{"compound": "beta-Ga2O3", "space_group": "C2/m", "measured": "linear thermal expansion coefficient = 7 10⁻⁶/K", "method": "PBEsol", "full-QHA αV/3 at 300 K (PBEsol) [ppm/K]": 5.6, "proportion of the positive thermal expansion contribution cancelled by negative-Grüneisen phonons at 300 K in PBEsol [%]": 5}
{"compound": "LiTiO₂", "space_group": "I4₁/amd", "method": "PBEsol", "full-QHA αV/3 at 300 K (PBEsol) [ppm/K]": 13.8, "proportion of the positive thermal expansion contribution cancelled by negative-Grüneisen phonons at 300 K in PBEsol [%]": 0.00, "lowest linear CTE in any direction at 300 K (PBEsol) [ppm/K]": 10.7, "maximum linear thermal expansion coefficient over all directions at 300 K (PBEsol) [ppm/K]": 17.4}